GGA-PBEsol predicts that atomic hydrogen adsorbed on the (0001) surface of Ru (ruthenium) (P6_3/mmc) (H at a mid-terrace fcc site, coordinated to 3 terrace Ru atoms, one H every 8.1 Å along the step direction, B-type step (close-packed, triangular microfacet), unreconstructed stepped (01-19) surface with alternating A/B steps and terraces averaging 10.5 Å wide) has a vertical distance above the unrelaxed terrace plane of 1.03 angstrom and a minimum H-Ru distance of 1.89 angstrom.